L12 Cu3Pt by PET-OMat-S (machine-learned potential) (remark: without LO-TO splitting) -> highest phonon wavenumber at q = 0 (without LO–TO splitting) 225 cm⁻¹